DFT results

r²SCAN+U+rVV10 predicts that InCrF3 in C2/m, No. 12 has a conduction-band effective mass along b of 0.11 m0, a me* (14° from a*) of 2.6 m0 and a me* (14° from [001]) of 4.4 m0.